Formula & Space group & Theory & Result \\
\hline
La2SbTe & R3m, #160 & PET-MAD-S 1.6 (machine-learned potential) & C44 31.40 GPa; Poisson's ratio νH in the Hill approximation 0.297; aggregate compressional wave velocity VP 3.682 km s⁻¹; transverse elastic wave velocity in the polycrystal 1.978 km s⁻¹; θD from the mean sound velocity 200.9 K \\
ScRuNiGa & F-43m & PBEsol & C44 84.18 GPa; Poisson's ratio νH in the Hill approximation 0.311; aggregate compressional wave velocity VP 5.706 km s⁻¹; transverse elastic wave velocity in the polycrystal 2.986 km s⁻¹; θD from the mean sound velocity 413.9 K \\
Be4CdZn3Se8 & P3m1 & PET-MAD-S 1.6 (machine-learned potential) & C44 28.99 GPa; Poisson's ratio νH in the Hill approximation 0.273; aggregate compressional wave velocity VP 4.721 km s⁻¹; transverse elastic wave velocity in the polycrystal 2.640 km s⁻¹; θD from the mean sound velocity 319.1 K \\
Hf2TiNbN & P4/mmm, #123 & SevenNet-0 (machine-learned potential) & C44 33.81 GPa; Poisson's ratio νH in the Hill approximation 0.358; aggregate compressional wave velocity VP 4.527 km s⁻¹; transverse elastic wave velocity in the polycrystal 2.129 km s⁻¹; θD from the mean sound velocity 275.4 K \\
Pb2NH & P-3m1 & PET-MAD-S 1.6 (machine-learned potential) & C44 19.71 GPa; Poisson's ratio νH in the Hill approximation 0.315; aggregate compressional wave velocity VP 2.714 km s⁻¹; transverse elastic wave velocity in the polycrystal 1.410 km s⁻¹; θD from the mean sound velocity 180.9 K \\
NbCu2 & I4/mmm & PET-OMat-S (machine-learned potential) & C44 92.95 GPa; Poisson's ratio νH in the Hill approximation 0.332; aggregate compressional wave velocity VP 5.100 km s⁻¹; transverse elastic wave velocity in the polycrystal 2.557 km s⁻¹; θD from the mean sound velocity 354.1 K \\
MgZr2Sn & I4/mmm, #139 & MACE-MPA-0 (machine-learned potential) & C44 75.03 GPa; Poisson's ratio νH in the Hill approximation 0.301; aggregate compressional wave velocity VP 4.987 km s⁻¹; transverse elastic wave velocity in the polycrystal 2.660 km s⁻¹; θD from the mean sound velocity 317.4 K \\
Zn4STe3 & P3m1 & Stillinger-Weber (force field) & C44 24.11 GPa; Poisson's ratio νH in the Hill approximation 0.329; aggregate compressional wave velocity VP 4.591 km s⁻¹; transverse elastic wave velocity in the polycrystal 2.318 km s⁻¹; θD from the mean sound velocity 260.8 K \\
Ta2WAl3 & R-3m & SevenNet-l3i5 (machine-learned potential) & C44 75.75 GPa; Poisson's ratio νH in the Hill approximation 0.306; aggregate compressional wave velocity VP 5.058 km s⁻¹; transverse elastic wave velocity in the polycrystal 2.672 km s⁻¹; θD from the mean sound velocity 350.9 K \\
MgHg2ZnSe4 & P-42m & PET-OMat-S (machine-learned potential) & C44 24.81 GPa; Poisson's ratio νH in the Hill approximation 0.330; aggregate compressional wave velocity VP 3.367 km s⁻¹; transverse elastic wave velocity in the polycrystal 1.694 km s⁻¹; θD from the mean sound velocity 186.5 K \\
ZrPdNiSn & F-43m, #216 & HSE06 & C44 70.08 GPa; Poisson's ratio νH in the Hill approximation 0.385 \\
YPt6Sb & P4/mmm & MACE-MPA-0 (machine-learned potential) & C44 56.44 GPa; Poisson's ratio νH in the Hill approximation 0.389; aggregate compressional wave velocity VP 3.963 km s⁻¹; transverse elastic wave velocity in the polycrystal 1.690 km s⁻¹; θD from the mean sound velocity 219.9 K \\
Pd5AgS & P4/mmm & PET-OMat-S (machine-learned potential) & C44 28.78 GPa; Poisson's ratio νH in the Hill approximation 0.379; aggregate compressional wave velocity VP 4.309 km s⁻¹; transverse elastic wave velocity in the polycrystal 1.904 km s⁻¹; θD from the mean sound velocity 254.8 K \\
BaPt3Si2 & P6/mmm, #191 & PET-OMat-S (machine-learned potential) & C44 38.69 GPa; Poisson's ratio νH in the Hill approximation 0.389 \\
BaAuZnIn & R3m, #160 & PET-OMAD-S (machine-learned potential) & C44 12.55 GPa; Poisson's ratio νH in the Hill approximation 0.348; aggregate compressional wave velocity VP 2.868 km s⁻¹; transverse elastic wave velocity in the polycrystal 1.384 km s⁻¹; θD from the mean sound velocity 154.5 K \\
Nb2TaMo3 & P4mm, #99 & PET-OMat-S (machine-learned potential) & C44 52.61 GPa; Poisson's ratio νH in the Hill approximation 0.360; aggregate compressional wave velocity VP 5.311 km s⁻¹; transverse elastic wave velocity in the polycrystal 2.485 km s⁻¹; θD from the mean sound velocity 324.4 K \\
K3Au2I & P4/mmm, #123 & PBEsol & C44 7.13 GPa; Poisson's ratio νH in the Hill approximation 0.284; aggregate compressional wave velocity VP 2.253 km s⁻¹; transverse elastic wave velocity in the polycrystal 1.237 km s⁻¹; θD from the mean sound velocity 129.0 K; hole conductivity effective mass (directional harmonic mean) 0.259 m_e \\
Ga6AsSb5 & P3m1, #156 & PBEsol & C44 28.28 GPa; Poisson's ratio νH in the Hill approximation 0.255; estimated Vickers hardness (empirical correlation) 4.736 GPa; aggregate compressional wave velocity VP 4.150 km s⁻¹; transverse elastic wave velocity in the polycrystal 2.381 km s⁻¹; θD from the mean sound velocity 260.6 K \\
MgCd2ZnTe4 & R3m, #160 & SevenNet-l3i5+D3(BJ) (machine-learned potential) & C44 10.79 GPa; Poisson's ratio νH in the Hill approximation 0.360; aggregate compressional wave velocity VP 3.291 km s⁻¹; transverse elastic wave velocity in the polycrystal 1.541 km s⁻¹; θD from the mean sound velocity 161.6 K \\
Ag3Al & P-6m2 & PET-OMAD-S (machine-learned potential) & C44 28.41 GPa; Poisson's ratio νH in the Hill approximation 0.374; aggregate compressional wave velocity VP 4.106 km s⁻¹; transverse elastic wave velocity in the polycrystal 1.839 km s⁻¹; θD from the mean sound velocity 243.4 K \\
La2IrAg & P4/mmm, #123 & MACE-MPA-0 (machine-learned potential) & C44 19.14 GPa; Poisson's ratio νH in the Hill approximation 0.371; aggregate compressional wave velocity VP 3.256 km s⁻¹; transverse elastic wave velocity in the polycrystal 1.474 km s⁻¹; θD from the mean sound velocity 169.3 K \\
Nb4Mo & I4/m, #87 & PET-OMAD-S (machine-learned potential) & C44 30.59 GPa; Poisson's ratio νH in the Hill approximation 0.386; aggregate compressional wave velocity VP 4.934 km s⁻¹; transverse elastic wave velocity in the polycrystal 2.124 km s⁻¹; θD from the mean sound velocity 277.5 K \\
BaCuGe3 & I4mm, #107 & PET-OMat-S (machine-learned potential) & C44 38.82 GPa; Poisson's ratio νH in the Hill approximation 0.292; aggregate compressional wave velocity VP 3.885 km s⁻¹; transverse elastic wave velocity in the polycrystal 2.107 km s⁻¹; θD from the mean sound velocity 250.4 K \\
YCu3As2 & P-3m1, #164 & HSE06 & C44 28.29 GPa; Poisson's ratio νH in the Hill approximation 0.357; aggregate compressional wave velocity VP 4.440 km s⁻¹; transverse elastic wave velocity in the polycrystal 2.093 km s⁻¹; θD from the mean sound velocity 275.9 K \\
Nb2Ge3 & I4/mmm, #139 & PET-OMat-S (machine-learned potential) & C44 55.71 GPa; Poisson's ratio νH in the Hill approximation 0.301; aggregate compressional wave velocity VP 5.179 km s⁻¹; transverse elastic wave velocity in the polycrystal 2.761 km s⁻¹; θD from the mean sound velocity 358.4 K \\
Ag2SiTeO6 & R3, #146 & SevenNet-0 (machine-learned potential) & C44 4.44 GPa; Poisson's ratio νH in the Hill approximation 0.399 \\
LuSc2InN4 & I4/mmm, #139 & PET-OMAD-S (machine-learned potential) & C44 138.2 GPa; Poisson's ratio νH in the Hill approximation 0.218; aggregate compressional wave velocity VP 6.913 km s⁻¹; transverse elastic wave velocity in the polycrystal 4.151 km s⁻¹; θD from the mean sound velocity 598.0 K \\
WPtRh & I4mm & MACE-MPA-0 (machine-learned potential) & C44 132.8 GPa; Poisson's ratio νH in the Hill approximation 0.299; aggregate compressional wave velocity VP 5.029 km s⁻¹; transverse elastic wave velocity in the polycrystal 2.693 km s⁻¹; θD from the mean sound velocity 360.1 K \\
In4P3Sb & R3m & PBEsol & C44 23.50 GPa; Poisson's ratio νH in the Hill approximation 0.303; estimated Vickers hardness (empirical correlation) 3.977 GPa; aggregate compressional wave velocity VP 4.285 km s⁻¹; transverse elastic wave velocity in the polycrystal 2.277 km s⁻¹; θD from the mean sound velocity 250.9 K \\
Al3PBiSb & P3m1, #156 & PBEsol & C44 24.86 GPa; Poisson's ratio νH in the Hill approximation 0.284; aggregate compressional wave velocity VP 4.486 km s⁻¹; transverse elastic wave velocity in the polycrystal 2.465 km s⁻¹; θD from the mean sound velocity 273.0 K \\
TiMnNiAl & F-43m & PBEsol & C44 104.8 GPa; Poisson's ratio νH in the Hill approximation 0.268; aggregate compressional wave velocity VP 7.146 km s⁻¹; transverse elastic wave velocity in the polycrystal 4.022 km s⁻¹; θD from the mean sound velocity 577.9 K \\
Sn5C3Ge2 & I-4m2, #119 & PET-OMat-S (machine-learned potential) & C44 46.86 GPa; Poisson's ratio νH in the Hill approximation 0.298; estimated Vickers hardness (empirical correlation) 5.330 GPa; aggregate compressional wave velocity VP 4.493 km s⁻¹; transverse elastic wave velocity in the polycrystal 2.410 km s⁻¹; θD from the mean sound velocity 289.6 K \\